Simulation summary

PET-OMat-S+D3(BJ) (machine-learned potential) gives Ag2CdGeS3Se [Cm] a Hill shear modulus of 14.54 GPa, an E$_{VRH}$ of 40.09 GPa, a Poisson's ratio ν$_H$ in the Hill approximation of 0.378, an aggregate compressional wave velocity V$_P$ of 3.812 km s⁻¹, an aggregate shear-wave velocity V$_S$ of 1.687 km s⁻¹ and a Debye temperature Θ$_D$ from the average sound velocity of 198.2 K.
PET-OMat-S (machine-learned potential) predicts that La2Lu4CuAg [I4mm] has a Hill shear modulus of 19.72 GPa, an E$_{VRH}$ of 51.74 GPa, a highest zone-center phonon frequency of the computed cell of 116.5 cm-1, an enthalpy of mixing ΔH$_{mix}$ from the P4mm end members LaLu$_2$Cu and LaLu$_2$Ag of 8.560 meV atom⁻¹, a Poisson's ratio ν$_H$ in the Hill approximation of 0.312 and an aggregate compressional wave velocity V$_P$ of 2.897 km s⁻¹.
SOGGA11 predicts that CrP2 [P63/mmc] has a Hill shear modulus of 67.37 GPa, an E$_{VRH}$ of 173.8 GPa, a c$_{11}$ of 175.2 GPa, a c$_{12}$ of 96.75 GPa and a c$_{13}$ of 83.43 GPa.
DFT-r2SCAN gives tetragonal AlAgTe$_2$ [I-42d, tetragonal] a Hill shear modulus of 17.79 GPa, an E$_{VRH}$ of 47.43 GPa, a c$_{11}$ of 63.60 GPa, a c$_{12}$ of 38.60 GPa, a c$_{13}$ of 40.56 GPa and a c$_{33}$ of 60.19 GPa.